First-principles data

hexagonal BeO(112̄0) on TiO₂(100) (P4₂/mnm) / r2SCAN+rVV10 / separation work 0.91 J m-2 / shortest nearest-neighbour distance across the interface 1.56 Å / interface dipole potential -0.33 eV
cubic BeSe(110) on cubic Bi₄Ge₃O₁₂(110) / r2SCAN+rVV10 / separation work 1.14 J m-2 / shortest nearest-neighbour distance across the interface 1.53 Å / interface dipole potential 0.84 eV